ordered In<sub>0.5</sub>Ga<sub>0.5</sub>As (Pmn2<sub>1</sub>) was studied in LAK, where its m<sub>h</sub>* (harmonic average over directions) equals 0.125 m₀. intermetallic Re<sub>3</sub>Fe<sub>3</sub>Pd<sub>2</sub> (Amm2) was studied in LAK, where its density of states N(E) averaged over approximately E<sub>F</sub> ± 0.2 eV equals 0.756 states/eV per atom, its degree of spin polarisation around E<sub>F</sub> equals -18.33 % and its maximum local spin moment equals 2.825 μB. Within PBE+D3, Ga2PAs (P3m1) is found to have a frequency of the lowest Γ-point optical mode (negative values denote imaginary frequencies) of 61.97 1/cm. chromium aluminum fluoride (Cr<sub>2</sub>AlF<sub>9</sub>) (Cmcm) was studied in PBE+U, where its net magnetic moment μ equals 0.00 Bohr magnetons per atom. A two-dimensional (2D) nanosheet of hafnium tin selenide (HfSnSe<sub>4</sub>) (-2% uniaxial strain along the shortest lattice vector) was studied in optB86b-vdW, where its density of states N(E) averaged over approximately E<sub>F</sub> ± 0.2 eV equals 0.185 states/eV per atom. Within GGA-PBE, ordered K<sub>0.5</sub>Li<sub>0.5</sub>TaO<sub>3</sub> (R32) is found to have a formation energy from the elements of -2.62 eV/atom. ordered ZnAl<sub>1.5</sub>In<sub>0.5</sub>Se<sub>4</sub> (C2) was studied in mBJ (remark: doubtful), where its m<sub>h</sub>* (harmonic average over directions) equals 0.484 m₀. WC-type zirconium monotelluride was studied in revPBE, where its mean Fermi speed equals 2.747 10⁵ m/s. Within GGA-PBEsol, Li2TiWO6 (R3) (at 9 GPa) is found to have a V/N of 9.6 Å³ per atom. Within GGA-PBEsol, HfTi<sub>5</sub>C<sub>3</sub>N<sub>3</sub> (Cm) ((100) plane strained biaxially by +1.2%) is found to have a calculated band gap of 0.00 eV. Within rSCAN, a two-dimensional (2D) nanosheet of hafnium disulfide is found to have an ionization potential (IP) of 6.78 eV. Within GGA-PBE, cubic lead hafnate (Pm-3m) is found to have a density of 9.961 g/cm³, a mean nearest-neighbour distance of 2.256 Å, a cell length a of 4.166 Å and a mean distance d<sub>avg</sub> of the 6 nearest atoms from the Hf site of 2.083 Å.